First-principles data

gaseous IrCl2(OH), name: dichloro(hydroxo)iridium by ωB97X-D3(BJ) (remark: a ground state's spin is unsure) -> ZPVE 0.456 eV, harmonic wavenumber of the lowest-frequency vibration 70 cm⁻¹, maximum harmonic wavenumber ν̃_max 3756 cm⁻¹
TiSi2 (space group Fddd), Ag on Ti's site, with a the shortest axis and c the longest by DFT-r2SCAN -> point-defect relaxation volume from a 192-site supercell calculation 4.4 Å3, minimum interatomic distance between the defect atom and Si 2.63 Å, Bader charge on the Ag point-defect atom -0.28 e
Cu(111) (clean surface), full inhibitor layer of pinacolborane (bound by HBpin → BC6H12O2* + ½ H2), grafting density 2.7 molecules/nm², 1.48 nm² simulation cell by optB88-vdW//r²SCAN+rVV10 (remark: r2SCAN+rVV10 missed its lab check on layers' densities and losses) -> mean ΔEr per molecule -0.40 eV, reaction energy for reinstating the most weakly bound molecule in the layer -0.47 eV
CoSi2 (space group Fm-3m), fluorite-type structure, under a constant hydrostatic pressure of 8 GPa, in shear on (001) along [110], other stresses relaxed, stress and strain counted from the hydrostatic state by RPBE (remark: the structure may change to another form before the highest stress; past the first instability in r2SCAN) -> true shear stress at a shear strain of 31.5% 24.5 GPa, true shear stress at a shear strain of 35% 25.2 GPa, true shear stress at a shear strain of 38.5% 24.6 GPa
W native oxide, modeled as a-WO3 with 4.1 OH/nm², reaction C2H3O2* + H* → AcOH at a full inhibitor layer of acetic acid (bound by AcOH + OH* → C2H3O2* + H2O; 3.4 per nm²), cell footprint 1.46 nm² by ωB97M-V//r²SCAN+rVV10 (remark: r2SCAN+rVV10 missed its lab check on layers' densities and losses; a higher saddle may lie on the way; one patch of a glass that a learned potential made) -> energy barrier 0.83 eV
amorphous indium zinc oxide with an atomic In:Zn ratio of 5:1, In atom (with a share of the trapped electrons; neighbours O at 2.09, 2.10 and 2.13 Å; nearest metal Zn at 2.59 Å; 1.66 Å from the defect) at an O vacancy (charge 0; the missing O was bonded to 1 In and 2 Zn; nearest metals In at 1.7 Å, Zn at 1.7 Å, Zn at 2.6 Å, In at 3.5 Å and In at 3.6 Å) by LAK ΔSCF on r²SCAN geometries (remark: not checked against measurements; a learned potential made the glass) -> In 3d core-level shift (CLS) from the mean In binding energy in the pristine film -0.65 eV
Ru(0001) (clean surface), reaction MoO2Cl2 → MoO2Cl* + Cl* at a full inhibitor layer of aniline (bound by aniline → C6H6N* + ½ H2; 1.9 per nm²), less one molecule per cell,, cell footprint 1.57 nm² by optB88-vdW//r²SCAN+rVV10 (remark: not checked against measurements) -> reaction energy before product desorption, relative to the separated reactants -3.42 eV
amorphous HfO2 surface with OH at an areal density of 6.7 nm⁻², O atom (bonded to C, and to Hf of the surface; accepting an H bond from O) of intact adsorbed acetylacetone (enol), at a coverage of 0.84/nm² by PBEsol ΔSCF on r²SCAN+rVV10 geometries (remark: not checked against measurements; one small patch, and a learned potential made the glass) -> O 1s XPS chemical shift from O bound to C in gas-phase acetylacetone (Hacac) -0.41 eV
amorphous Al2O3 with 7.2 F/nm², reaction Al* + 3 F* + 3 Si(CH3)3(OCH3)(g) → Al vacancy + Al(OCH3)3(g) + 3 SiF(CH3)3(g) at a top Al atom (originally bonded to 2 O and 2 F), simulation cell with a 1.11 nm² cross-section parallel to the surface by RPBE//r²SCAN+rVV10 (remark: r2SCAN+rVV10 missed its lab check on which materials etch; one patch of a glass that a learned potential made; the surface is metastable, as it has a lower form) -> overall reaction energy per atom removed 1.57 eV
interstitial H near the interface of amorphous Al2O3 on amorphous In3GaZn2O8, 2.8 Å into the amorphous In3GaZn2O8 from interface 1, bonded to 1 O at charge +1, bonded to 1 In + 1 Zn at charge -1, Fermi level at the VBM of amorphous In3GaZn2O8, against H2 molecules by HISS (remark: one site in one model; not checked against measurements) -> E_f (q = 0) 2.34 eV, E_f (q = -1) 4.08 eV
breakdown of CHC(C)C already adsorbed on nickel (111) into CCC* and CH* by RPBE//rev-vdW-DF2 (remark: not checked against measurements) -> reaction energy with each species adsorbed separately -0.44 eV
YF3 (010) surface, reaction Y* + 3 F* + Ga(NMe2)3(g) → Y vacancy + YF2(NMe2)(g) + GaF(NMe2)2(g) at a top Y atom (originally bonded to 8 F), simulation cell with a 1.66 nm² cross-section parallel to the surface by r²SCAN+rVV10 (remark: this method missed its lab check on which materials etch) -> overall reaction energy per atom removed 7.22 eV
single Zr atom adsorbed on a suspended 2H-WS2 monolayer by r²SCAN+rVV10 -> most stable charge state for EF at midgap 1 e
non-crystalline In–Ga–Zn oxide with [In]:[Ga]:[Zn] = 3:2:1, nearest metal to an H on metal at an O vacancy holding one H (charge +1) by HSE06 ΔSCF on r²SCAN geometries (remark: not checked against measurements; a learned potential made the glass; without the cell's charged background, about 0.2 eV higher per unit of positive charge; some sites include a lasting rearrangement of the glass) -> mean In 3d core-level binding-energy shift over 5 In sites (relative to the In mean in the defect-free film) 0.18 eV, In 3d XPS binding-energy shift from the element's average in the defect-free film (lowest of 5 sites occupied by In) -0.03 eV, In 3d binding energy minus its mean over In atoms in the defect-free film, highest of 5 sites where the atom in question is In 0.85 eV
non-crystalline In–Ga–Zn oxide with [In]:[Ga]:[Zn] = 2:2:1, O atom (bonded to 2 In and 1 Ga; 2.71 Å from the defect) at interstitial H (charge -1; as H on metal; nearest metals In at 1.8 Å, In at 2.0 Å, Ga at 2.8 Å, In at 3.1 Å and Zn at 3.2 Å) by LAK on r²SCAN geometries (remark: such values missed their lab check; a learned potential made the glass; usually not the lowest form at this charge; the sign means little, as η is near 1) -> nuclear quadrupole coupling constant C_Q of ¹⁷O -3.53 MHz
aqueous cleavage of the Si-H bond of SiH(SiH3)2-H (a cluster model of silicon) by OH⁻ with N(CH3)4⁺, 3 additional explicit water molecules, 1 M preassociated etchant, associative pathway by PBE0-D3(BJ)/SMD//B3LYP-D4 (remark: this method missed its lab check) -> free energy of the pre-reaction complex with respect to the isolated reactants at 25 °C 22.7 kJ/mol, G(TS1) − G(separated reactants) for Si–O formation at 25 °C 50.8 kJ/mol, relative Gibbs energy of intermediate 1 (adduct, 25 °C, separated reactants = 0) 33.4 kJ/mol, second-intermediate free energy referenced to the free reactants (bond broken, entering group bonded to the centre, 25 °C) 48.4 kJ/mol, ΔGPC relative to isolated reactants (T = 25 °C) -45.5 kJ/mol